Simulation summary

compound; case; functional; remark; result
Si(111) with top-site H termination (one H per top Si atom) and 7.8 F per nm² substituted for H; reaction H(surface) + 1/2 F2(g) → F(surface) + 1/2 H2(g), A = 1.15 nm² per surface cell; HSE06//r2SCAN+rVV10; r2SCAN+rVV10 missed its lab check on metals; average ΔE of reaction over the coverage range from zero to the present coverage -3.68 eV
Al(111) slab, initially bare, with F surface coverage of 1.2 atoms per square nanometre; reaction 1/2 F2(g) → F(surface), A = 0.83 nm² per surface cell; rev-vdW-DF2//r2SCAN+rVV10; r2SCAN+rVV10 missed its lab check; average ΔE of reaction over the coverage range from zero to the present coverage -4.08 eV
Cu(111) slab, initially bare, with H surface coverage of 27.3 atoms per square nanometre; reaction 1/2 H2(g) → H(surface), A = 0.66 nm² per surface cell; r2SCAN+rVV10; "this method missed its lab check; a rebuilt layer, which a real surface needn't reach"; "average ΔE of reaction over the coverage range from zero to the present coverage -0.03 eV; incremental reaction energy, averaged from 18.2 per nm² up to this coverage 0.38 eV"
initially bare m-HfO₂(1̄11) after adsorption of 0.8 HF/nm²; reaction HF(g) → HF(surface, split or whole), A = 1.31 nm² per surface cell; RPBE//r2SCAN+rVV10; "not checked against measurements; a rebuilt layer, which a real surface needn't reach"; average ΔE of reaction over the coverage range from zero to the present coverage -1.39 eV
AlN(101̄0) slab, initially bare, with H surface coverage of 2.2 atoms per square nanometre; reaction 1/2 H2(g) → H(surface), A = 0.93 nm² per surface cell; HSE06//r2SCAN+rVV10; not checked against measurements; average ΔE of reaction over the coverage range from zero to the present coverage -0.85 eV
initially bare β-Si3N4(10-10), after adsorbing 1.5 HCl per nm²; reaction HCl(g) → HCl(surface, split or whole), 1.32 nm² cell; r2SCAN+rVV10; "not checked against measurements; a rebuilt layer, which a real surface needn't reach"; "average ΔE of reaction over the coverage range from zero to the present coverage -4.37 eV; incremental reaction energy, averaged from 0.8 per nm² up to this coverage -4.49 eV"